Simulation summary

## K6CdCl8 (space group Fm-3m)
DFT (PBE) results
atomic volume: 33.2 Å^3/atom

## GaAl2PAs2 (space group I-4m2, #119), (001) biaxial strain, ε = +2%
GFN1-xTB (tight binding) results
atomic volume: 22.5 Å^3/atom